Calculated properties

amorphous InGaZnO4, O atom (bonded to 2 In, 1 Ga and 1 Zn at 1.94 to 2.19 Å), defect-free, quenched sample 5; HSE06 on r2SCAN geometries (remark: such values missed their lab check; a learned potential made the glass); quadrupole coupling C_Q of ¹⁷O: 2.24 MHz